Calculated properties

formula; case; method; remark; ground-state-site segregation energy from an interstitial site in bulk MoSi2 (negative if energetically favourable) [eV]
interstitial F at the (103)[010] symmetric tilt grain boundary in C11b MoSi2; one solute per 0.99 nm² of boundary area; r²SCAN; not checked against measurements; -1.45